Q: What does PBEsol on HSE06 geometries give for a complex of As at the N position and Fe at the Ga position in wurtzite GaN (charge -1, spin 2, about C1 symmetry, nucleus: Ga with 4 N at 1.94 to 1.95 Å, 4.64 Å from the atom with the most spin)?
A: The nuclear quadrupole coupling constant (NQCC) of gallium-69 is 1.24 MHz and the Voronoi spin population of the atom is 0.012 electrons.

Task: estimate the r2SCAN on HSE06 geometries result for Li on Ga's site next to Sn on Ga's site in beta-Ga2O3 (C2/m) (charge +1, spin 1, on the Ga site with 4 O at a mean 1.84 Å and the Ga site with 6 O at a mean 2.00 Å, about Cs symmetry, nucleus: Ga with 4 O at 1.82 to 1.86 Å, 3.31 Å from the atom with the most spin, mean of 2 alike) (remark: the sign means little, as η is near 1).
Answer: nuclear quadrupole coupling constant (NQCC) of gallium-69 17.2 MHz